Task: estimate the GGA-PBEsol result for Mg3Zn2HgO6 [C2].
Answer: lattice parameter a 10.26 Å, b-axis length 4.700 Å and unit cell dimension c 6.555 Å

Task: estimate the GGA-PBEsol result for Fe at the Co position (Fe_Co) in CoSe [P-3m1] (1 out of 18) (remark: doubtful).
Answer: lattice parameter a 3.545 Å, unit cell dimension c 5.110 Å, average distance from the dopant site to its 8 nearest neighbors 2.444 Å and relative change in volume per atom -0.101 %

Task: estimate the r²SCAN result for HfTa3C4 [Pm-3m].
Answer: lattice parameter a 4.500 Å

Q: What does r²SCAN+rVV10 give for W3MoSe4Te4 [Pm]?
A: The lattice parameter a is 6.096 Å, the b-axis length is 3.382 Å and the unit cell dimension c is 14.34 Å.

Q: What does GGA-PBE give for MgCdZn3O5 [R3m]?
A: The lattice parameter a is 3.324 Å and the unit cell dimension c is 41.31 Å.

Q: What does GGA-PBEsol give for AgInSn [P3m1]?
A: The lattice parameter a is 3.453 Å, the unit cell dimension c is 6.571 Å, the mass density is 8.353 g/cc, the average nearest-neighbor distance is 2.865 Å and the smallest interatomic separation is 2.858 Å.

Q: What does GGA-PBEsol give for Bi at the Ge position (Bi_Ge) (site 2 of 15) in SiGe15 [P3m1] (2.22% Bi doping)?
A: The lattice parameter a is 4.030 Å, the unit cell dimension c is 26.36 Å, the average distance from the dopant site to its 4 nearest neighbors is 2.712 Å and the relative change in volume per atom is 1.911 %.

Q: What does r²SCAN give for La at the Ba position (La_Ba) (site 2 of 3) in Ba3Si4 [P42/mnm] (1 out of 12)?
A: The lattice parameter a is 8.549 Å, the unit cell dimension c is 11.65 Å, the average distance from the dopant site to its 8 nearest neighbors is 3.260 Å and the relative change in volume per atom is -2.858 %.

Q: What does GGA-PBEsol give for TiNbN2 [P4/mmm]?
A: The lattice parameter a is 3.044 Å, the unit cell dimension c is 4.295 Å, the mass density is 7.040 g/cc, the average nearest-neighbor distance is 2.148 Å and the mean nearest-neighbour (NN) distance of nitrogen for a coordination number of 6 is 2.151 Å.

Task: estimate the PBE+D3(BJ) result for Cr2MoS6 [C2/m].
Answer: lattice parameter a 12.53 Å, b-axis length 3.200 Å, unit cell dimension c 7.612 Å, mass density 4.483 g/cc, average nearest-neighbor distance 2.271 Å and cell angle beta (conventional cell) 107.7 °

Task: estimate the GGA-PBEsol result for InAl5As6 [P3m1].
Answer: lattice parameter a 4.064 Å and unit cell dimension c 19.92 Å

Q: What does r²SCAN give for Au5CuSn6 [R-3]?
A: The lattice parameter a is 7.509 Å and the unit cell dimension c is 16.44 Å.